Simulation summary

Ba$_2$V$_3$O$_9$ (P2$_1$, #4), uniaxial strain ∥ [001]: +2.25%, transverse dimensions constant | PET-OMat-S (machine-learned potential) (remark: without LO-TO splitting) | highest optical phonon frequency at Γ 883 1/cm
Y$_2$SiSe (P4/mmm, #123) | HSE06 | bulk modulus 76 GPa
Ag (silver) (Fm$\bar{3}$m, #225), uniaxially strained by -0.8% along [111] | AM05 | density of states within about 0.2 eV of the Fermi energy 0.261 states/eV per atom | mean carrier speed at the Fermi energy 14.23 10⁵ m/s | Drude ħω_p (rms average over x, y and z) 9.213 eV | ω$_p$ (basal plane) 9.200 eV | intraband plasma frequency ω$_p$ (E ∥ c) 9.238 eV | product of resistivity and electron mean free path, averaged over directions 8.372 10⁻¹⁶ Ω m²; vs expt.: unstrained Ag (Fm-3m): plasma energy 9 eV (approximate, Drude plasma energy), plasma energy 8.81 eV, plasma energy 8.88 eV (Drude fit to reflectance)
ordered Mg$_{0.25}$Zn$_{0.25}$Cd$_{0.5}$S$_{0.5}$Se$_{0.5}$ (Pm, #6) | r2SCAN | formation energy per atom -0.98 eV per atom